First-principles data

Within r2SCAN+rVV10, r-boron nitride [R3m] (biaxially strained by +2% in the (0001) plane, cell otherwise fixed) is found to have an energy relative to the unstrained cell of 23.26 meV/atom and a mean in-plane stress, positive in tension of 20.74 GPa.
1T-PtS2 [P-3m1] (+2.25% shear strain between [1-100] and [0001]) was studied in r2SCAN+D3(BJ), where its energy relative to the unstrained cell equals 0.754 meV/atom and its shear stress equals 0.561 GPa.